r²SCAN+rVV10 + harmonic transition-state theory on rescaled r²SCAN geometries and vibrations predicts that phosphorus hopping between interstitial positions in Ni$_{2}$Si (No. 62) (parallel to [010], the direction of highest diffusivity, in 1 bar PH$_{3}$ + 1 bar H$_{2}$, treated as a dilute solid solution with no compound phases, at equilibrium P replaces one Si and pushes it off its site) (remark: not checked against measurements; the lowest interstitial has a host atom off its site, which may take a high barrier to reach; in the undisturbed crystal it would dissolve less, bind to vacancies more strongly and perhaps move faster; the small cell strains the saddle, raising its energy; reaching this path from the most stable site may cost more) has a common logarithm of the permeability coefficient in atoms per metre per second at 100 °C of -31.0, a common logarithm of the permeability coefficient in atoms per metre per second at 400 °C of -7.0 and a common logarithm of the permeability coefficient in atoms per metre per second at 800 °C of 4.4.

LAK on r²SCAN geometries predicts that a Ga atom (bonded to 5 O; to 4 O without the defect; 3.35 Å from the defect) at an O vacancy holding two H (charge 0; as two H on metals; the missing O was bonded to 1 Ga and 3 Zn; nearest metals Zn at 1.7 Å, Zn at 2.0 Å, Ga at 2.3 Å, Zn at 2.9 Å and Ga at 3.2 Å) in amorphous 1:3:2 indium-gallium-zinc oxide (remark: such values missed their lab check; a learned potential made the glass) has a ⁷¹Ga QCC (C_Q) of 21.5 MHz.

DFT (PBEsol) gives interstitial B at the coincidence interface of Pnma NiSi(010) with Ta-terminated WC-type TaN(0001) (one solute per 1.42 nm² of interface, lattice-matched at 5:19 surface cells with a 7.4° twist, mismatch strain of 3.5% and -3% taken up by TaN) (remark: not checked against measurements; an idealized interface, with no sites tried inside the TaN) an interstitial segregation energy from bulk NiSi at the lowest-energy segregation site (negative if exothermic) of -2.14 eV.

r²SCAN ΔSCF on r²SCAN+rVV10 geometries gives an F atom (bonded to S; F-S 1.54 Å) of intact adsorbed SF4 on bare α-Al2O3(0001) (coverage 0.73 per nm²) (remark: not checked against measurements; partly dissociated, with a bond stretched by over 18%; at best metastable, as a reacted form is lower) an initial-state part of the F 1s shift (relative to F bonded to S in gaseous SF4, 1.56 Å from its heavy neighbour) of 0.46 eV.

RPBE//rev-vdW-DF2 gives the reaction BH3* → BH2* + H* on Ir(211) precovered with 14.6 F per nm² (1.09 nm² cell) (remark: the layer rearranges into a higher form than its reference, and a lower one may exist; the layer has a lower arrangement that the search missed; the barrier may be far too high, as the path may not begin at the reactant's lowest pose; the saddle has no imaginary mode on a rigid slab; the saddle is mainly another motion than the bond's breaking) a barrier height from the adsorbed reactant to the transition state of 0.25 eV.

HSE06 on r²SCAN geometries gives an O atom (bonded to 2 Ga and 2 Zn; 3.11 Å from the defect) at interstitial H (charge -1; as a hydroxyl; nearest metals Zn at 2.2 Å, Zn at 2.4 Å, Ga at 2.5 Å, Ga at 3.0 Å and Ga at 3.0 Å) in amorphous GaZnO_x (Ga/Zn = 1/1) (remark: such values missed their lab check; a learned potential made the glass; metals trap two of the electrons; includes a lasting rearrangement of the glass; the sign means little, as η is near 1) a C_Q(¹⁷O) of -3.05 MHz.

r2SCAN meta-GGA predicts that the (Sc$_{Si}$–Ti$_{Si}$) defect complex in 4H-SiC (No. 186) (4H polytype, charge -1, on the Si site with 4 C at 1.88 to 1.89 Å, atom: C with 2 Si at 1.81 to 1.82 Å, 1 Ti at 1.92 Å and 1 Sc at 2.10 Å, 1.9 Å from the defect) has a ground-state q$_{Bader}$(C) of -2.33 e and a shift in the QTAIM atomic charge of C from its value in the defect-free crystal of 0.40 e.

r²SCAN on HSE06 geometries gives F on O's site next to Nb on Hf's site in monoclinic HfO2 (P21/c) (charge -1, spin 1/2, on the O site with 3 Hf at a mean 2.08 Å, about C1 symmetry) (remark: this charge is never the stable one) a combined contribution of all fluorine atoms to the net spin magnetisation of 0.02 electrons, a combined contribution of all hafnium atoms to the net spin magnetisation of -0.10 electrons, a combined contribution of all niobium atoms to the net spin magnetisation of 0.94 electrons and a combined contribution of all oxygen atoms to the net spin magnetisation of 0.14 electrons.